Calculated properties

| formula | space group | case | theory | remark | result |
|---|---|---|---|---|---|
| La3P2S | P-3m1 | - | HSE06 | - | lowest optical phonon at the zone centre (negative if imaginary) 81.50 cm⁻¹ |
| ZnAgRbS₂ | C2/c | - | PET-OMat-S (machine-learned potential) | without LO-TO splitting | top optical phonon 309 cm-1 |
| ZnHf₂N | P6₃/mmc | - | WC | - | density of states within about 0.2 eV of the Fermi level 0.409 states/eV per atom |
| Ag₃Zr₂ | P4/nmm | +1% biaxial strain parallel to (100) | r²SCAN | - | lattice constant c 15.79 Å; density 8.663 g/cm³; mean distance to the nearest neighbour 2.898 Å; shortest distance from Ag to its first shell of neighbours 2.851 Å; longest distance from Ag to its first shell of neighbours 3.550 Å; strain normal to the (100) plane -1.550 % |
| ordered Ga₀.₅Al₀.₅BN₂ | R3m | - | LDA | - | mean electron mass 0.42 m_e |
| Fe₃MoSi₂ | P4/mmm | - | r²SCAN | - | volume 11.0 Å³/atom |
| ordered Ga₀.₄Al₀.₂In₀.₄Sb | R3m | - | MACE-MPA-0 (machine-learned potential) | - | bulk modulus 46 GPa |
| GaCoRe₂ | F4̄3m | at the lattice parameters of Mn₂CoGa | WC | - | calculated band gap 0.00 eV |
| CuPd₄La | Cmmm | - | HSE12s+SOC | - | volume 18.0 Å³/atom |
| PbTl₂HgBr₄ | C2/m | -0.75% biaxial strain parallel to (010) | PBEsol | - | energy relative to the unstrained cell 0.281 meV/atom; mean in-plane stress, positive in tension -0.187 GPa |
| AlPd₂Pt | I4/mcm | - | EAM (force field) | doubtful | volume 14.9 Å³/atom |
| LaS₂ (lanthanum disulfide) | C2/m | at the lattice parameters of LaSe₂ | DD-RSH-CAM | - | calculated band gap 3.21 eV |
| Zn₅Mg₂Se₇ | R3m | - | PBEsol | - | long-wavelength refractive index (mean over directions) 2.551 |
| Ti3Sn2S5Se5 | P3m1 | on the lattice of Hf3Sn2S5Se5 | r²SCAN+D3(BJ) | without LO-TO splitting | top optical phonon 334 cm-1 |
| PbWO3 | Pm-3m | - | PBEsol | - | density of states within about 0.4 eV of the Fermi level 0.410 states/eV per atom; highest zone-centre vibration of the computed cell 706.3 cm⁻¹ |
| FrLuTe2 | P63/mmc | - | PBEsol | - | elastic constant C13 19.82 GPa; elastic constant C33 61.85 GPa; elastic constant C44 20.30 GPa; Poisson's ratio (Hill average) 0.256; longitudinal speed of sound in a polycrystal 2.731 km/s; transverse speed of sound in a polycrystal 1.564 km/s |